Simulation summary

Crystal & Symmetry & System & Functional & Remark & Result \\
\hline
otherwise H-covered Si(001)-2×1 & - & band of the rock of SiH2 bonded to Cl and Ge (one mode per cell) at the reacting site after the step SiH2Cl2(g) → SiH2Cl* + Cl* (at neighbouring atoms of two dimers in one row (bare Ge and bare Ge)), 2.4 nm² cell & r2SCAN+rVV10 & not checked against measurements; the product may have lower forms & out-of-plane IR intensity per cell 2.2 km/mol \\
a bilayer of HfSSe (S-Hf-Se from the bottom) on HfS2 in AbC CbA stacking & - & sites lettered from the bottom, anions in capitals, strained to a common lattice & rev-vdW-DF2 & not checked against measurements; sensitive to the choice of valence shells & stacking energy with respect to AbC AcB 59.05 meV per unit cell; interlayer distance between facing atomic planes 3.490 Å \\
TiSi$_2$ & Fddd & potassium substitutional on silicon (KSi) & DFT-r2SCAN & - & q$_{Bader}$(K) 0.45 e; K magnetic moment 0 μ_B; relaxation volume 15.3 Å^3; shortest potassium-titanium distance 2.66 Å; shortest potassium-silicon distance 2.80 Å \\
beta-Si$_3$N$_4$ & P6$_3$/m & hydrogen substitutional on nitrogen (HN), H at the 2c N site (threefold axis), charge state -2, relaxed off-centre like an interstitial beside a vacancy, free-carrier scattering excluded, isotropic average & HSE06 (partly with r2SCAN force constants) + T-matrix and Boltzmann transport & the same calculation in r2SCAN missed its lab check on dopants that give free carriers; the defect's scattering is probably a little low; this method makes the pure crystal's conductivity far too high; a defect's relative effect may be much too large; rough, as an atom is too loosely held to be harmonic & defect density required to reduce the lattice thermal conductivity by 10% at 300 K 6.4e+18 cm^-3; defect density required to reduce the lattice thermal conductivity by 50% at 300 K 8.2e+19 cm^-3 \\
O vacancy holding one H in amorphous In-Ga oxide (In:Ga = 2:1) & - & H bound to Ga/In at 1.57/2.10 Å, q = -1, no O closer to H than the one at 2.41 Å & DFT-r2SCAN & a learned potential made the glass; this method's wavenumbers just missed their lab check & highest harmonic vibrational frequency of H 1854 1/cm; Bader atomic charge of H -0.44 e \\
Ge(111), with one Cl on each top Ge atom, after adsorbing 2.4 O per nm² & - & reaction O(g) → O(surface), 1.25 nm² cell & rev-vdW-DF2//r2SCAN+rVV10 & r2SCAN+rVV10 missed its lab check on metals; a rebuilt layer, which a real surface needn't reach & avg. reaction energy, zero to current coverage -4.92 eV \\
vacuum-separated Hf$_{0.5}$Zr$_{0.5}$O$_2$ (110) slab containing 6 cation planes and constructed from the tetragonal structure (space group P42/nmc) & - & planes indexed in a 3.6 × 3.6 × 5.2 Å lattice, alternating hafnium and zirconium planes, oxygen adatoms bound as peroxide at 2 per 26 Å² on each face & r2SCAN+rVV10 & not checked against measurements; it may have no barrier to the lower form; only metastable & effective CN in cation plane 1, numbered from the surface inward and averaged over both faces 7.5 \\
a-InGaZnO (In:Ga:Zn = 1:1:4) & - & Zn atom (bonded to 4 O; 3.41 Å from the defect) at interstitial H (charge +1; as a hydroxyl; nearest metals Zn at 2.4 Å, In at 2.5 Å, Zn at 2.5 Å, In at 2.6 Å and Zn at 2.7 Å) & LAK on r2SCAN geometries & such values missed their lab check; a learned potential made the glass; includes a lasting rearrangement of the glass & ⁶⁷Zn quadrupole coupling C_Q (eQV_zz/h) -8.9 MHz \\
RhSi & Pnma & bromine in an interstitial position (Br$_{i}$), kick-out configuration with Br on the Si site, in equilibrium with 1 bar Br$_2$, provided no compound precipitates & PBEsol on rescaled r2SCAN geometries & not checked against measurements; the lowest interstitial has a host atom off its site, which may take a high barrier to reach; the small cell strains the interstitial, raising its energy & log₁₀ c$_{eq}$ (dissolved Br atoms per host atom, T = 100 °C) -81.5; log₁₀ c$_{eq}$ (dissolved Br atoms per host atom, T = 400 °C) -47.2; log₁₀ c$_{eq}$ (dissolved Br atoms per host atom, T = 800 °C) -31.2 \\
GaSb & F-43m & in uniaxial strain normal to (100), lateral lattice held & DFT-PBEsol & - & true stress at 18% elongation 10.5 GPa; true stress at 21% elongation 11.3 GPa; true stress at 24% elongation 11.9 GPa; true stress at 27% elongation 12.4 GPa; true stress at 30% elongation 12.6 GPa; true stress at 33% elongation 12.8 GPa \\
gas-phase ligand exchange Hf(N(CH3)2)3Cp + Si2H6 → HfH(N(CH3)2)2Cp + CH3N(CH3)SiH2SiH3 & - & - & PW6B95-D3(BJ)//ωB97X-D3(BJ) & not checked against measurements; the saddle lies below the separated products & enthalpy of the singlet transition state relative to the separated reactants at 298 K 17.0 kJ mol⁻¹ \\
O-precovered Ru(0001) (0.25 ML, hcp sites, 2×2) & - & C atom (bonded to 3 H and C; C-C 1.53 Å; one of 3 alike) of intact adsorbed Hf(NEtMe)4, coverage 0.57 × 10¹⁴ cm⁻² & PBEsol ΔSCF on r2SCAN+rVV10 geometries & its lab check passed, but had no case like this; the hole is probably overscreened in this small cell; a charge-transfer final state, so the main line may lie higher & C 1s core-level binding energy relative to E$_F$ (calibrated against one experimental peak) 285.64 eV \\
O vacancy with 2 added H near the a-HfO$_2$/a-SiO$_2$ interface (model 2) & - & depth in a-HfO$_2$ = 1.0 Å, relative to interface 1 & HISS & one site in one model; a metastable level in HSE06; the passivant doesn't stay bonded at the defect; the same calculation in HSE06 missed its lab check & Fermi level above the amorphous HfO$_2$ VBM at which charge states +3 and +2 have equal formation energy 1.89 eV \\
lithium and niobium co-doped zinc blende GaN, 4.17 at.% Li and 4.17 at.% Nb on the cation sublattice & - & σ = 0, single SQS configuration, Ga$_{44}$Li$_2$Nb$_2$N$_{48}$ & DFT (LDA) & not checked against measurements & a 4.474 Å \\
β-Ga2O3 & C2/m & Li on Ga's site next to a vacancy of O, on the Ga site with 4 O neighbours at a mean 1.84 Å and the O site with 3 Ga neighbours at a mean 1.91 Å, net spin 2 μB at charge +2 and 1 μB at charge +1 & DFT-HSE06 & such energies were too low in their lab check & vertical optical emission energy, conduction band to defect, charge +2 before capture 2.32 eV \\
gas-phase insertion reaction of SiHCl with AlF$_3$ giving Al(SiHClF)F$_2$ & - & - & transition-state theory with Eckart tunneling on r2SCAN-D4//ωB97X-D3(BJ) & the same calculation in ωB97M-V missed its lab check on rates; in ωB97M-V at 300 °C it's limited by collisions, so only an upper bound; overstated, as the saddle lies below the reactants; may be far slower at low pressure & decadic logarithm of the reaction rate constant in cm³ per molecule per second at 100 °C in the high-pressure limit -9.4; decadic logarithm of the reaction rate constant in cm³ per molecule per second at 200 °C in the high-pressure limit -9.4; decadic logarithm of the reaction rate constant in cm³ per molecule per second at 300 °C in the high-pressure limit -9.3; decadic logarithm of the reaction rate constant in cm³ per molecule per second at 400 °C in the high-pressure limit -9.3 \\
ordered In$_{0.25}$Al$_{0.75}$As & P-43m & tungsten substitutional on aluminum (WAl), chemically ordered alloy & DFT-HSE06 & - & 0–0 transition energy for hole capture starting from charge state 0 1.14 eV; relaxation energy for hole capture in charge state 0 0.18 eV; average phonon energy ⟨ħω⟩ for hole trapping at a defect of charge 0 30 meV; lower limit on the Huang–Rhys factor for hole capture by a center of charge 0 5.9; classical activation barrier to radiationless hole capture at a centre of charge 0 1.34 eV; PL peak position for radiative hole capture by the 0 charge state 0.97 eV \\
Y/P co-doped orthorhombic Pbcn HfO$_2$ with 3.12% Y and 3.12% P on the cation sites & - & σ = 0, single SQS configuration, Hf$_{30}$YPO$_{64}$ & r2SCAN+rVV10 & - & effective coordination number of Y 5.8; average length of bonds to Y 2.221 Å; effective coordination number of Hf 5.7; average length of bonds to Hf 2.076 Å; effective coordination number of P 4.0; average length of bonds to P 1.583 Å \\
MgZn3Se4 & P-43m & vanadium (V, which isn't a vacancy) on Mg's site, an ordered alloy & r2SCAN with HSE06 band edges & this method missed its lab check on levels & 0–0 transition energy for hole capture starting from charge state 0 1.69 eV; relaxation energy for hole capture in charge state 0 0.44 eV; average phonon energy ⟨ħω⟩ for hole trapping at a defect of charge 0 22 meV; lower limit on the Huang–Rhys factor for hole capture by a center of charge 0 20.1; classical activation barrier to radiationless hole capture at a centre of charge 0 0.89 eV; PL FWHM (300 K, hole capture, initial charge 0) 0.36 eV \\
3C-SiC & - & native silicon interstitial (Si$_{i}$), N↑ − N↓ equivalent to 1 μB at q = +1 and 0 μB at q = 0 & DFT-HSE06 & one charge is never the lowest (negative U); such values missed their lab check & structural relaxation energy of the q = +1 state from the atomic positions of the q = 0 state 0.30 eV; S$_{HR}$ in charge state +1, from the geometry of charge state 0 4.1; ħω_eff, charge state q = +1, along the +1/0 configuration coordinate 64 meV; structural relaxation energy of the q = 0 state from the atomic positions of the q = +1 state 0.28 eV; S$_{HR}$ in charge state 0, from the geometry of charge state +1 3.9; ħω_eff, charge state q = 0, along the +1/0 configuration coordinate 62 meV \\
Mg_B–V_N complex in free-standing monolayer h-BN & - & - & rev-vdW-DF2 & - & stable charge state at midgap Fermi level 0.00 e \\
rock-salt MgO & - & rhenium substitutional on magnesium (ReMg), most stable geometry for each charge state & DD-r2SCAN & not checked against measurements & ΔV$_{rel}$ (q = +1, E$_F$ = E$_V$) 3.8 Å^3; relaxation volume of the defect with charge +1, electron chemical potential at the CBM 14.2 Å^3 \\
SiH$_3$(NiPr$_2$) on the bare (111) surface of bixbyite In$_2$O$_3$ & - & associative (non-dissociative) adsorption at 0.56 nm⁻² & r2SCAN+rVV10 & at best metastable, as a reacted form is lower in r2SCAN+rVV10 & net QTAIM charge of the adsorbate 0.34 e; ΔE$_{vac}$ on adsorption -0.32 eV \\
amorphous Al$_2$O$_3$ film on amorphous In$_3$GaZn$_2$O$_8$ & - & O atom (bonded to 2 Al at 1.69 to 1.70 Å with an angle of 136°; 3.7 Å from the defect's centre; 1.9 Å into the amorphous Al2O3 from the interface) at an O vacancy (charge +2; 4.2 Å into the amorphous Al2O3 from the interface) in a stack & PBEsol ΔSCF on HSE06 geometries & atoms' shifts narrowly missed their lab check; one small model of the interface; includes a wider rearrangement of the stack; an unsure alignment & O 1s binding energy shift relative to the average inside the defect-free amorphous Al$_2$O$_3$ -0.99 eV; initial-state contribution to the O 1s core-level shift relative to the mean line position inside defect-free amorphous Al$_2$O$_3$ -0.79 eV; final-state contribution to the O 1s core-level shift relative to the mean line inside defect-free amorphous Al$_2$O$_3$ -0.20 eV \\
α-cristobalite SiO2(101) with 4.9 single silanols per nm² & - & reaction O-V(NEtMe)3* → O-VH(NEtMe)2* + MeN=CHMe (β-hydride elimination; following O-H* + V(NEtMe)4 → O-V(NEtMe)3* + HNEtMe; the grafted V is bonded to one O of the surface), 1.63 nm² cell & r2SCAN+rVV10 & not checked against measurements & E$_a$ 1.81 eV; reverse activation barrier measured from the adsorbed final state 0.35 eV; effective energy barrier including the desorption step (largest climb from any state to any later state) 2.30 eV \\
gaseous PtCpMe3 & - & name: (cyclopentadienyl)trimethylplatinum & binary-encounter-Bethe (BEB) theory on Hartree-Fock orbitals with an ωB97M-V threshold & not checked against measurements & electron-impact total ionization cross section (TICS) at 10 eV 0.862 Å²; electron-impact total ionization cross section (TICS) at 12 eV 1.82 Å²; electron-impact total ionization cross section (TICS) at 15 eV 4.16 Å²; electron-impact total ionization cross section (TICS) at 20 eV 9.61 Å²; electron-impact total ionization cross section (TICS) at 30 eV 17.7 Å²; electron-impact total ionization cross section (TICS) at 50 eV 24.3 Å² \\
gaseous SiMe2(nBu) & - & name: butyldimethylsilicon & binary-encounter-Bethe (BEB) theory on Hartree-Fock orbitals with an ωB97M-V threshold & this method missed its lab check & maximum total electron-impact ionization cross section 20.1 Å² \\
a 4-atom Zn cluster on Mo(110) & - & lowest heaped or upright form & r2SCAN+rVV10 & - & min. d(Zn–Zn), intracluster 2.51 Å; nearest-neighbour distance to surface Mo 2.62 Å; cluster net charge from Bader analysis -0.37 e; Hirshfeld net spin population N↑ − N↓ of the cluster 0.0 μ_B; adhesion energy from a single-point free-cluster reference at the supported geometry (positive if bound) 6.04 eV \\
reaction AlI* → Al* + I* on Al/Cu-terminated θ-CuAl2(101) & - & - & harmonic transition-state theory on RPBE//rev-vdW-DF2 & - & decadic logarithm of the forward rate coefficient in s⁻¹ at 200 °C 8.3; decadic logarithm of the forward rate coefficient in s⁻¹ at 300 °C 9.0; decadic logarithm of the forward rate coefficient in s⁻¹ at 400 °C 9.4; log₁₀(k_−1/s⁻¹), reverse step, per site with θ = 1 for each reacting adsorbate, T = 300 °C 9.2; log10 of the reactive sticking probability at 300 °C 0.0 \\
rhombohedral perovskite LaAlO$_3$ & - & diffusion of the S$_{O}$-V$_{O}$ complex, path: the lowest for long-range travel, charge +2 & DFT-r2SCAN & rough, as the host's stress is far from linear; a rival form or path lies close; an unconfirmed saddle; not checked against measurements & E$_m$(ΔV/V$_0$ = -1.5%, hydrostatic strain) 1.291 eV; E$_m$(ΔV/V$_0$ = +1.5%, hydrostatic strain) 1.208 eV; E$_m$ at +2% biaxial (001) in-plane strain 1.036 eV; activation energy for migration in the most favorable orientation, uniaxially stressed along [100] to -1% strain 1.308 eV \\
bare GaN(10-10) surface & - & Cl atom (bonded to Cl, and to Ga of the surface) of intact adsorbed Cl2, coverage 1.01 × 10¹⁴ cm⁻² & r2SCAN ΔSCF on r2SCAN+rVV10 geometries & not checked against measurements; at best metastable, as a reacted form is lower; less sure, as electrons probably drifted into a level that the hole pulls down & Cl 2p3/2 core-electron binding energy shift (ΔCEBE) relative to Cl bound to Cl in an isolated Cl$_2$ molecule -3.21 eV; screening contribution to the Cl 2p3/2 binding energy shift vs. Cl bonded to Cl in gaseous Cl$_2$ -3.05 eV \\
wurtzite AlN & - & sulfur-oxygen pair (SN–ON), charge +1, spin 1/2, about C1 symmetry, nucleus: S with 4 Al at 2.21 to 2.28 Å, part of the defect, 2.28 Å from the atom with the most spin & DFT-HSE06 & this charge is never the stable one; the isotropic part lacks core polarization & isotropic hyperfine parameter a for ³³S -0.80 MHz; b(³³S) [A∥ = a + 2b] 0.04 MHz \\